Simulation summary

Compound  Space group  Functional  Remark  Result  observed
PbRb2Sb4Te8  P2/m  r²SCAN+rVV10  without LO-TO splitting  highest zone-center phonon frequency 165 cm-1  -
ScRbF4  P4/mmm  r²SCAN+rVV10  -  mean electron effective mass 1.71 m_e  -
InPt2As  P-6m2  GGA-PBEsol  -  density 12.88 g/cm³; states at Fermi level 0.39 per eV per atom  -
PaBa2SbO6  R3  r²SCAN  -  net magnetic moment 0.00 μB/atom  -
Ru2La2I  P6_3/mmc  r²SCAN+rVV10  -  formation energy -0.69 eV/atom  -
YLuO3  R3c  r²SCAN+rVV10  -  volume 13.9 Å³/atom  -
AlScTe  P4/nmm  r²SCAN+rVV10  -  formation energy -0.72 eV/atom  -
TlNaB2S6  P1  DD-r²SCANH with spin-orbit coupling  -  excess of the least direct gap over the band gap by DD-r2SCANH 0.44 eV  -
CuHgSeCl  Pbam  r²SCAN+D4  -  holes' least distance to the next band, among the states near their edge 0.00 eV; hole mass in the lightest direction 0.34 mₑ; hole mass in the heaviest direction 8.58 mₑ; holes' distance to the next band at their edge 0.25 eV  -
MgP2O6  C2  r²SCAN  -  density 2.50 g/cm³; energy above competing phases 47 meV/atom; cohesive energy 5.38 eV/atom  MgP2O6 (amorphous): density 2.43 g/cm³ (melt-quenched glass)
Tl4BeO2F2  C2  r²SCAN  -  formation energy -1.62 eV/atom  -
PbRb2F4  Pnma  r²SCAN  -  volume 21.1 Å³/atom  -